Simulation summary

With a mean-field microkinetic model on r²SCAN+rVV10//rev-vdW-DF2 (worse than guessing on published processes), we obtain for thermal ALD of Ir on Ir(111) from Ir(CH2CHCH2)3, then HCOOH (doses: 10 Pa for 2 s then 100 Pa for 10 s, with 5 s purges) (remark: this model missed its lab check; the precursor already loosens a ligand as it lands; the model has no sink for the precursor's carbon, so any that stays limits growth; no growth of Ir, with solid C favoured; that may be false, as this functional puts deposition too far uphill; not yet steady) a net GPC (Ir, 100 °C) of 0.032 atoms/nm².

With a mean-field microkinetic model on rev-vdW-DF2 (worse than guessing on published processes), we obtain for thermal ALD of IrSi on Si-terminated IrSi(011) (axes b < a < c) from Ir(C2H4)2Cp, then SiH3Cl (doses: 10 Pa for 2 s then 100 Pa for 10 s, with 5 s purges) (remark: this model missed its lab check; growth from the precursor alone may be false; the model has no sink for the precursor's carbon, so any that stays limits growth; some by-products' volatility is assumed; self-limited growth, off the film's composition, with solid C favoured) a net GPC (Ir, 300 °C) of 1.4 atoms/nm² and a net GPC (Si, 300 °C) of 2.2 atoms/nm².